DFT results

We ran r²SCAN on AgMg2InSe4 [Cm] and found that its ΔH_f is -1.0 eV/atom. We ran HSE on langasite-type Sr3Ga3NbSi2O14 and found that its calculated band gap is 5.4 eV. We ran r²SCAN+rVV10 on ordered As2Se1.5S1.5 [P21/m] and found that its net magnetization is 0.0 μB/atom. We ran rev-vdW-DF2 on Mg2ZrN2 [P-3m1] and found that its net magnetization is 0.0 μB/atom.